Simulation summary

O5Ti4 in I4/m, tetragonal, +2% biaxial strain in (100), no Poisson relaxation / PBEsol / density of states N(E) averaged over approximately EF ± 0.2 eV: 0.454 states/eV per atom / total energy per atom referenced to zero strain: 13.15 meV/atom / mean biaxial stress (tension positive): 10.14 GPa
AgAlRu3Ta3 in Pmm2, orthorhombic, in the unit cell of Mo3Ru3AgAl / r2SCAN+SOC / density of states N(E) averaged over approximately EF ± 0.2 eV: 0.658 states/eV per atom